Computed values

CaMnBr4Cl2 (space group C2)
functional: rVV10
Voigt–Reuss–Hill shear modulus: 6.08 GPa
isotropic Young's modulus in the Voigt–Reuss–Hill (VRH) scheme: 16.36 GPa
frequency of the highest optical mode at Γ in the computed cell: 320.1 cm⁻¹
largest single-site spin moment (m_max): 2.888 μ_B
ΔE_mix vs. C2 CaMnCl6 and C2 CaMnBr6: -8.530 meV atom⁻¹
Poisson's ratio (Hill): 0.345

Ca2Ni3P4 (space group P-4m2)
functional: GGA-PBEsol
theoretical E_g: 0.00 eV

Al2S3 (space group C2/m), on the lattice of Ga2S3
functional: r2SCAN+D3(BJ)
lowest Γ-point phonon frequency excluding acoustic modes (imaginary reported as negative): 74.67 cm⁻¹

IrAlS (space group Pmn21)
functional: PET-OMat-S (machine-learned potential)
heat of formation: -0.51 eV per atom

WRu2In (space group P4/mmm)
functional: WC
heat of formation: 0.03 eV per atom

Li2SnO3 (space group Cmmm), +2.4% uniaxial strain along [100]
functional: HSE
theoretical direct gap E_g,dir: 4.324 eV
strain energy: 4.332 meV atom⁻¹
σ (uniaxial, tension positive): 5.435 GPa

Ba5Sb2OTe (space group P4/mmm), on the lattice of Ba5Sb2OSe
functional: r²SCAN
remark: without LO-TO splitting
top zone-centre optical mode: 240 cm⁻¹

LiBeAs (space group P4/nmm), +3% biaxial strain in the (100) plane
functional: GW (G0W0 from PBE)
theoretical direct gap E_g,dir: 1.724 eV